Simulation summary

CdHg5Te6 (space group P1), Zn substituting for Hg (site 3 of 5), 1 in 10 / MACE-MPA-0 (machine-learned potential) / substitution energy -0.52 eV
La₂Zr₂O₅Te₂ (space group I4/mmm), (101) slab, t_film = 4.1 Å / HISS / VBM depth below vacuum 4.59 eV
YHfGe (space group P4/nmm) / optB88-vdW / mean density of states in a window of roughly ±0.4 eV centred on E_F 0.775 states/eV per atom
K5AuCl4 (space group C2/m), (110) surface, 12.6 Å film / GGA-PBEsol / VBM depth below vacuum 5.18 eV
SnGe11 (space group C2) / r²SCAN / lattice constant a 8.528 Å / b 8.570 Å / lattice parameter c 7.103 Å
MnNiSe₃ (space group R3̄) / HSE (remark: not the ground state; doubtful) / calculated electronic band gap 0.00 eV
ScFeCo₂C (space group P4/mmm) / r²SCAN / mean density of states in a window of roughly ±0.4 eV centred on E_F 0.539 states/eV per atom / spin polarisation of the electronic states near the Fermi level 10.24 % / C11 188.5 GPa / C12 218.5 GPa / C13 95.12 GPa / C33 296.3 GPa
ZnInNO (space group Pca2₁) / HSE / calculated largest energy gap near the Fermi level 1.353 eV / calculated HOMO-LUMO gap 1.353 eV
Hf₄SiN₂ (space group Cmcm) / HSE12s / mean density of states in a window of roughly ±0.4 eV centred on E_F 0.302 states/eV per atom
Cu₂SnS₃ (space group Cmc2₁) / PET-MAD-S 1.6 (machine-learned potential) (remark: without LO-TO splitting) / maximum zone-center phonon frequency (no LO-TO splitting) 355 cm⁻¹
TaSiC₂ (space group R3m), neutral C vacancy defect (site 3 of 8), vs. pure elements, 48 atoms/cell / HSE (remark: doubtful: it includes the strain energy of another functional's geometry) / E_form 2.45 eV
Y₂ScAlO₆ (space group R3̄), Pb atom occupying a Sc lattice site, 1 in every 4 substituted / revM11 / calculated HOMO-LUMO gap 6.167 eV / total spin magnetic moment of the cell 1 μB / largest atomic spin magnetic moment 0.339 μB
Cd3O2S (space group Cc), (010) surface, 5.7 Å film / r²SCAN / electron affinity 4.48 eV
AlGeO3 (space group P-31m), (10-10) surface, 8.4 Å film / r²SCAN / specific surface energy 1.46 J/m^2
Zr₃NbS₈ (space group R3̄m), 2D slab, N = 2 layers / r²SCAN+rVV10 / mean density of states in a window of roughly ±0.2 eV centred on E_F 0.409 states/eV per atom
Sc3InGaN5 (space group Imm2), (010) surface, 4.5 Å film / HISS / calculated electronic band gap 2.83 eV